Calculated properties

Task: estimate the AM05 result for Zr3HfO8 (P-4m2, No. 115) (+0.75% biaxial strain in the (100) plane).
Answer: theoretical minimum vertical band gap 4.024 eV

Q: What does LDA give for Al2PAs (P-4m2)?
A: The mean atomic volume is 21.1 Å³ per atom.

Task: estimate the LDA result for AlGa3As4 (Pm, No. 6) (+1.5% shear strain between [001] and [100]).
Answer: hole effective mass (harmonic mean over directions) 0.133 m_e, strain-induced change in total energy 0.551 meV per atom and τ 0.526 GPa

Q: What does LDA give for ReSTe (P3m1)?
A: The density of states within about 0.4 eV of the Fermi energy is 0.709 states/eV per atom.

Q: What does r²SCAN+rVV10 give for TaNbN2 (Pmmn)?
A: The density of states within about 0.2 eV of the Fermi energy is 0.400 states/eV per atom.

Q: What does GGA-PBE give for Al4CuRh (P4/mmm, No. 123)?
A: The density of states within about 0.2 eV of the Fermi energy is 0.472 states/eV per atom.

Task: estimate the rVV10 result for MgCu2 (Fd-3m).
Answer: lowest optical phonon frequency at Γ (imaginary shown as negative) 93.78 cm⁻¹

Task: estimate the GGA-PBEsol result for Na6CTe (R-3m, No. 166).
Answer: mean atomic volume 27.4 Å³ per atom